Simulation summary

SiO2 (amorphous, surface OH: 4.1 nm⁻²), band of the Si-O stretch of OH bonded to Si (3 modes per cell) at the reacting site before the step O-H* + Si(nPr)(OMe)3 → O-Si(nPr)(OMe)2* + MeOH, A_cell = 1.5 nm² | r2SCAN+rVV10 (remark: such values missed their lab check in r2SCAN+rVV10; one small patch, and a learned potential made the glass; less sure, as it couples to atoms that were held) | minimum harmonic wavenumber among the band's modes 917 cm⁻¹ | highest harmonic frequency in the band 965 cm⁻¹ | harmonic frequency (E ⊥ surface) 959 cm⁻¹ | harmonic IR band position for light polarized parallel to the surface 952 cm⁻¹